Crystal & Space group & Case & Method & Remark & Result \\
\hline
Al$_2$O$_3$ & - & O recoil, structure: corundum, PKA coordination: 4 Al, cell: 190 atoms, temperature: 0 K, recoil angle to a bond axis: ~3° (away from that neighbor), angle from head-on to a bonded neighbor: 45°, angle to c axis: 60°, impact parameter: 1.0 Å (O atom 4.5 Å ahead), recoil energy: 35.7 eV, one trajectory & RPBE on r2SCAN geometries & not checked against measurements & potential energy over the perfect crystal's (at the trajectory's highest frame) 25.06 eV \\
individual S adatom on the bare Ta-terminated (0001) face of θ-phase TaN & - & - & RPBE & not checked against measurements & adsorption energy from the free atom (negative if bound) -6.432 eV \\
scission of surface-bound CH$_2$C(CH)CH$_2$ into surface-bound CH$_2$CCH$_2$ and CH on the Al/Ir termination of IrAl(110) & - & - & harmonic transition-state theory on RPBE//rev-vdW-DF2 & - & log10 of the forward rate constant in s⁻¹ (200 °C) 7.6; log10 of the forward rate constant in s⁻¹ (300 °C) 8.6; log10 of the forward rate constant in s⁻¹ (400 °C) 9.4; log10 of the backward rate constant in s⁻¹ (300 °C, per site at unit coverages) 8.8 \\
Al$_3$Ta & I4/mmm, No. 139 & D022 structure, in tension along [110], other stresses relaxed & r2SCAN & - & strain energy (at 1% tensile strain) 1.5 meV/atom; strain energy (at 2.5% tensile strain) 9.1 meV/atom; strain energy (at 5% tensile strain) 33.6 meV/atom; strain energy (at 7.5% tensile strain) 70.0 meV/atom; strain energy (at 10% tensile strain) 115.4 meV/atom; strain energy (at 12.5% tensile strain) 167.3 meV/atom \\
P substituting for one Mo atom 0.7 Å beneath the stepped Mo(321) surface & - & - & RPBE on rescaled rev-vdW-DF2 geometries & the same calculation in rev-vdW-DF2 missed its lab check on pure metals & substitution energy (P taken from gaseous PH3 minus 3/2 H2, Mo returned to solid Mo) -1.42 eV; segregation energy (from the like site 4.0 Å deep, negative if this site is favored) -1.82 eV \\
amorphous InGaZnO$_4$ generated with a cooling rate of 270 K/ps & - & Zn atom (bonded to 4 O; 3.79 Å from the defect) at interstitial H (charge -1; as a hydroxyl; nearest metals Ga at 2.6 Å, Zn at 2.6 Å, Ga at 2.7 Å, Zn at 2.7 Å and In at 3.0 Å) & r2SCAN & such values missed their lab check; a learned potential made the glass; it may ionize in a larger cell; metals trap two of the electrons, and in HSE06 such forms are almost never as stable as charge +1; includes a lasting rearrangement of the glass & quadrupole coupling C_Q of ⁶⁷Zn 29.7 MHz; field-gradient asymmetry η 0.34 \\
Si$_2$N$_2$O (amorphous) & - & reaction Si-N + NH3 → Si-NH2 + H-N of one molecule with one Si-N bond, a single 1.69 Å bond taken as typical, Si under attack has 1 Si–O and 3 Si–N bonds, leaving N bridges 3 Si with angles of 90° and 156° to the attacked bond & r2SCAN on r2SCAN+rVV10 geometries & not checked against measurements; a learned potential made the glass & energy of the molecule beside the bond before it reacts (relative to the free gas and the empty glass) 1.26 eV \\
dissociative electron attachment to gas-phase HfCl$_2$(NH$_3$) producing HfCl$_2$⁻ and NH$_3$ & - & - & PBE0-D3(BJ)//ωB97X-D3(BJ) & not checked against measurements & thermochemical threshold energy at 0 K -0.40 eV \\
a parallel bilayer of WS2 on MoS2 in AbA BcB stacking & - & sites lettered from the bottom, anions in capitals, strained to a common lattice, in an applied vertical field D/ε0, positive upward, atoms held fixed, steps are vacuum above minus below, without the applied field's own drop & rev-vdW-DF2 & not checked against measurements & electrostatic potential step at -2 V/nm -2106.5 mV; electrostatic potential step at -1 V/nm -1066.0 mV; electrostatic potential step at -0.4 V/nm -441.7 mV; electrostatic potential step at 0 V/nm -25.6 mV; electrostatic potential step at 0.4 V/nm 390.6 mV; electrostatic potential step at 1 V/nm 1015.0 mV \\
AlN(0001) surface with 3/4 of the topmost Al atoms terminated by NH$_2$ and the remaining 1/4 by NH$_3$ & - & F atom (in C5HF6O2, which has no bond to the surface; bonded to C; one of 6 alike) of reacted hexafluoroacetylacetone (enol) (split into C5HF6O2 (with no bond to the surface) and H (on N)), adsorption density 1.00 nm⁻² & r2SCAN ΔSCF on r2SCAN+rVV10 geometries & its lab check passed, but had no case like this; the slab has an unscreened polarization field; the slab's own field lowers the top's lines by roughly 0.55 eV against the substrate's; other products may be lower & core-level F 1s binding energy (from the vacuum level of the adsorbate-free surface, calibrated to one measured line) 691.86 eV \\
amorphous In-Ga-Zn oxide (In:Ga:Zn = 1:1:2) & - & Ga atom (bonded to 4 O; 3.23 Å from the defect) at interstitial H (charge +1; as a hydroxyl; nearest metals In at 2.5 Å, Zn at 2.5 Å, In at 2.7 Å, In at 2.7 Å and Zn at 2.7 Å) & r2SCAN & not checked against measurements; a learned potential made the glass; without the cell's charged background, about 0.2 eV higher per unit of positive charge; with the core hole its sign may differ & initial-state Ga 1s binding-energy shift (relative to its element's mean in the defect-free film) 0.08 eV; initial-state Ga 1s binding-energy shift (relative to the same atom without the defect) 0.19 eV \\
HCHO(ads) on NiSi$_2$(111) with Si termination & - & - & r2SCAN+rVV10//rev-vdW-DF2 & the same calculation in rev-vdW-DF2 missed its lab check & adsorption energy (negative if bound) -1.62 eV; formation energy (against CH4(g), H2O(g) and H2(g)) 0.99 eV \\